First-principles data

Ca2Pt3AgGe4 [P-4m2], neutral V_{Pt} (5-fold site), 30-atom cell
functional: TASK
N(E) within ~0.4 eV of EF: 0.386 states/eV per atom

NbAu2 [P6/mmm], Ge_{Au}, 1 in 18
functional: vdW-DF2
N(E) within ~0.4 eV of EF: 0.613 states/eV per atom

IrAl3 [P63/mmc], Sn_{Ir}, 5.56% Sn
functional: HSE06
remark: doubtful: the cell isn't fully relaxed
N(E) within ~0.4 eV of EF: 0.167 states/eV per atom

Ba3Ge2Si2 [Immm], neutral Ge_{i}, 35-atom cell
functional: PBEsol
N(E) within ~0.4 eV of EF: 0.458 states/eV per atom

Ta3Ni2 [I4/mmm], neutral Ta-on-Ni antisite, 25-atom cell
functional: PBEsol
N(E) within ~0.4 eV of EF: 0.854 states/eV per atom

SiC [Imm2], neutral V_{Si} (site 3 of 3), 30-atom cell
functional: r²SCAN+rVV10
N(E) within ~0.4 eV of EF: 0.141 states/eV per atom

W3Mo3Al2 [Pmm2], In_{Al} (site 1 of 2), 1 in 8
functional: PBEsol
N(E) within ~0.4 eV of EF: 0.419 states/eV per atom

YHf5In8 [Cm], middle pair
functional: HSE06
N(E) within ~0.4 eV of EF: 0.539 states/eV per atom

La2Rh3AuGa4 [P-4m2]
functional: rMS-RPBEl
N(E) within ~0.4 eV of EF: 0.725 states/eV per atom

1T-TiSe2, Lu_{Ti}, 11.1% Lu
functional: r²SCAN+D3(BJ)
N(E) within ~0.4 eV of EF: 0.195 states/eV per atom

FeCo7Pt8 [C2/m], Ir_{Co} (site 4 of 4), 1 in 21
functional: PBEsol
N(E) within ~0.4 eV of EF: 1.132 states/eV per atom
spin polarization P close to the Fermi level: -49.43 %
total magnetization of the cell: 54.44 Bohr magnetons
largest local magnetic moment (spin contribution): 2.987 Bohr magnetons

VNi [P4/nmm], neutral Ni_{V}, 32-atom cell
functional: PBEsol
N(E) within ~0.4 eV of EF: 1.021 states/eV per atom
spin polarization P close to the Fermi level: -0.10 %
total magnetization of the cell: 0.205 Bohr magnetons
largest local magnetic moment (spin contribution): 0.066 Bohr magnetons

Hf3Se4Te2 [P3m1], neutral Se vacancy (site 3 of 4), 36-atom cell
functional: HSE06+D3(BJ)
N(E) within ~0.4 eV of EF: 0.180 states/eV per atom

K2NbSnO6 [Fm-3m], neutral V_{Nb}, 40-atom cell
functional: HSEsol
N(E) within ~0.4 eV of EF: 0.601 states/eV per atom

Sr3In7Ga4 [P-1]
functional: MS1
N(E) within ~0.4 eV of EF: 0.349 states/eV per atom

Mn3Al4 [I4/mmm], Cu substituting for Mn (8-fold site), 1 in 15
functional: r²SCAN+rVV10
N(E) within ~0.4 eV of EF: 0.507 states/eV per atom
spin polarization P close to the Fermi level: -37.40 %
total magnetization of the cell: 42.56 Bohr magnetons
largest local magnetic moment (spin contribution): 3.490 Bohr magnetons

Ag3Zn3Al2 [C2/m], neutral Al_{Ag} (14-fold site), 32-atom cell
functional: MGGAC
N(E) within ~0.4 eV of EF: 0.229 states/eV per atom

Ti2Ir2Co2ZnIn [P-4m2], Sn_{In}, 1 in 4
functional: mBEEF
N(E) within ~0.4 eV of EF: 0.362 states/eV per atom
spin polarization P close to the Fermi level: 42.56 %
total magnetization of the cell: 5.589 Bohr magnetons
largest local magnetic moment (spin contribution): 1.285 Bohr magnetons

Y6CuBi2 [P31m]
functional: r²SCAN
remark: doubtful: two programs disagree under PBEsol
N(E) within ~0.4 eV of EF: 0.689 states/eV per atom

Sr2RuCoO6 [C2/m], neutral V_{Ru}, 40-atom cell
functional: r²SCAN
N(E) within ~0.4 eV of EF: 0.299 states/eV per atom
spin polarization P close to the Fermi level: 58.41 %
total magnetization of the cell: 20 Bohr magnetons

Mo2RuNi [P4/mmm], Co_{Ni}, 1 in 8
functional: r²SCAN+rVV10
N(E) within ~0.4 eV of EF: 0.650 states/eV per atom

Zr10Ga6N [P-31m], neutral V_{Zr} (site 3 of 3), 34-atom cell
functional: HSE12s
N(E) within ~0.4 eV of EF: 0.636 states/eV per atom

CaCuO2 [Cmmm], neutral V_{Cu} (4-fold site), 32-atom cell
functional: r²SCAN+D4
N(E) within ~0.4 eV of EF: 0.269 states/eV per atom

Zr2ScIr6Co3 [C2/m]
functional: LDA
N(E) within ~0.4 eV of EF: 1.223 states/eV per atom
spin polarization P close to the Fermi level: -15.95 %
largest local magnetic moment (spin contribution): 0.480 Bohr magnetons

Ti2Sn [P63/mmc], Si_{Ti} (11-fold site), 1 in 24
functional: PBEsol
N(E) within ~0.4 eV of EF: 0.928 states/eV per atom

ZrSnS2Se2 [C2/m]
functional: optB88-vdW
N(E) within ~0.4 eV of EF: 0.280 states/eV per atom

TaRu5Al4 [P-1], neutral Al-on-Ru antisite (next to 6 Al, 6 Ru and 2 Ta), 30-atom cell
functional: r²SCAN
N(E) within ~0.4 eV of EF: 0.383 states/eV per atom

Ca2ZrPt3Ge4 [P-4m2]
functional: OFR2
N(E) within ~0.4 eV of EF: 0.445 states/eV per atom

β-CoGa, Ca_{Ga}, 12.5% Ca
functional: MS1
N(E) within ~0.4 eV of EF: 0.431 states/eV per atom

cubic perovskite BaMoO3 [Pm-3m], Te_{Mo}, 25% Te
functional: HSE06
remark: doubtful: the cell's symmetry or starting geometry may have kept it from a lower structure
N(E) within ~0.4 eV of EF: 0.131 states/eV per atom

TaNb14Sn [P4/mmm], neutral V_{Nb} (site 2 of 5), 32-atom cell
functional: r²SCAN+SOC
N(E) within ~0.4 eV of EF: 1.029 states/eV per atom

Sr2Au3CuGa4 [C222]
functional: PBEsol
N(E) within ~0.4 eV of EF: 0.454 states/eV per atom